Simulation summary

CaZrAs2 (I41/amd)
functional: r2SCAN meta-GGA
formation energy: -1.34 eV/atom

Hf2SiAs3 (P-4m2)
functional: r2SCAN meta-GGA
formation energy: -0.80 eV/atom